Calculated properties

According to PBEsol, In5N2Sb3 (Imm2) (at 3 GPa) has a density of states within about 0.2 eV of the Fermi level of 0.268 states/eV per atom.

According to PBEsol, Ce<sub>2</sub>O<sub>2</sub>S (P-3m1) (+3% isotropic strain within the (0001) plane) (remark: doubtful: the smearing may have much effect on the result) has a magnetic moment of 0.40 μB per atom.